Calculated properties

As2Te2Se in R-3m by optB86b-vdW -> enthalpy of formation -0.06 eV atom⁻¹
CaY2Zr2C3 in P63/mmc by r2SCAN meta-GGA -> atomic volume 19.4 Å³ per atom
B2 HfCo in Pm-3m by r2SCAN meta-GGA -> maximum local moment m_max 1.44 Bohr magnetons, saturation magnetization 0.35 T, magnitude of the spin polarization at the Fermi level 63 %, energy of the lowest non-ferromagnetic order relative to the ferromagnetic state 34 meV per magnetic atom
ordered Sn0.25Ge0.75Te in R3m by r²SCAN+rVV10 -> atomic volume 28.8 Å³ per atom